Computed values

crystal & system & theory & remark & initial-state Ga 1s binding energy relative to the average for gallium in the defect-free film [eV] & initial-state gallium 1s core-electron binding energy minus that of the same atom without the defect [eV] \\
\hline
InGaZnO4 (amorphous) & Ga atom (bonded to 4 O; 2.90 Å from the defect) at an O vacancy (charge +2; the missing O was bonded to 1 Ga and 2 Zn; nearest metals Zn at 2.6 Å, Zn at 2.8 Å, Zn at 2.9 Å, Ga at 2.9 Å and Ga at 3.5 Å) & DFT (r2SCAN) & not checked against measurements; a learned potential made the glass; without the cell's charged background, about 0.2 eV higher per unit of positive charge; with the core hole its sign may differ & 0.52 & 0.56 \\
Ga2O3 (amorphous) & Ga atom (bonded to 4 O; 3.96 Å from the defect) at an O vacancy holding one H (charge -1; as H on metal; the missing O was bonded to 4 Ga; nearest metals Ga at 1.2 Å, Ga at 1.5 Å, Ga at 3.2 Å, Ga at 3.4 Å and Ga at 3.4 Å) & DFT (r2SCAN) & not checked against measurements; a learned potential made the glass; metals trap two of the electrons, and in HSE06 such forms are almost never as stable as charge +1; without the cell's charged background, about 0.2 eV higher per unit of positive charge; with the core hole its sign may differ & 0.10 & -0.07 \\